First-principles data

[transition-state theory on rev-vdW-DF2//r2SCAN+rVV10] clean Si0.5Ge0.5(001)-2×1, strained to the lattice of Si (−2.0%), reaction GeH4(g) → GeH3* + H* (dissociative adsorption) at the two atoms of one dimer (bare Ge and bare Ge), 2.36 nm² cell (remark: r2SCAN+rVV10 missed its lab check on barriers; one random arrangement of the alloy): log10 of the reaction rate per free site in s⁻¹ from the gas at 1 Torr and 400 °C = -0.4, log10 of the reaction rate per free site in s⁻¹ from the gas at 1 Torr and 600 °C = 0.5, log10 of the reaction rate per free site in s⁻¹ from the gas at 1 Torr and 800 °C = 1.1, log10 of the reaction rate per free site in s⁻¹ from the gas at 1 Torr and 1000 °C = 1.5, log10(k/s⁻¹) from the adsorbed state at 400 °C = 7.0, log10(k/s⁻¹) from the adsorbed state at 600 °C = 8.2